Computed values

| crystal | space group | case | theory | remark | result | experiment |
|---|---|---|---|---|---|---|
| rocksalt CsCl(001) | - | 13.8 Å thick film | vdW-DF-C09 | - | E_vac − E_VBM 5.51 eV | CsCl (Pm-3m): ionisation energy = 7.71 eV (photoelectric threshold) |
| Cs3TlPb4Br12 | Pm | - | PBE | - | volumetric mass density 5.050 g/cm3; mean NN distance 3.127 Å; a-axis lattice constant 10.05 Å; unit-cell parameter b 4.620 Å; cell length c 16.94 Å; lattice angle β of the conventional cell 90.38 degrees | - |
| Li2SnF6 | P-31m | (10-10) surface, 8.7 Å film | r²SCAN | - | mean NN distance 1.941 Å; film thickness (nucleus to nucleus) 7.076 Å; min. internuclear distance 1.874 Å | - |
| ZnSe | - | - | PBE | - | a-axis lattice constant 5.730 Å; volumetric mass density 5.096 g/cm3; mean NN distance 2.481 Å; average distance from Se to its 4 nearest neighbors 2.481 Å | a = 5.669 Å (300 K), density = 5.28 g/cm³ (sphalerite) |
| CdMgSe₂(11-20) | P3m1 | 8.6 Å thick film | PBE | - | mean NN distance 2.570 Å; film thickness (nucleus to nucleus) 6.999 Å; min. internuclear distance 2.521 Å | - |
| anosovite-type Ta₃N₅(001) | - | 15.5 Å thick film | PBE0@PBE | - | computed minimum direct band gap 3.212 eV | - |
| KF(001) | Fm-3m | 5.3 Å thick film | LDA | doubtful: it includes the strain energy of another functional's geometry | surface energy per unit area 0.28 J/m² | - |
| InSc₅N₆ | C2/m | - | PBEsol | - | formation energy from the elements -1.71 eV/atom | - |
| Ga₂AlInO₆ | R3 | - | MACE-MPA-0 (machine-learned potential) | - | bulk modulus K 186 GPa | - |
| Ge₃Si(11-20) | R3m | H-terminated 5.9 Å slab | PBE+D3 | - | E_vac − E_VBM 4.56 eV | - |
| Ni | Fm-3m | - | PBE | - | a-axis lattice constant 3.516 Å; volumetric mass density 8.966 g/cm3; mean NN distance 2.487 Å; min. internuclear distance 2.487 Å | a = 3.52 Å, density = 8.9 g/cm³ (cubic, 293 K) |
| Fe₂KAs₂(101) | I4/mmm | 7.2 Å thick film | LDA | - | magnetic moment 0.60 μB per atom | - |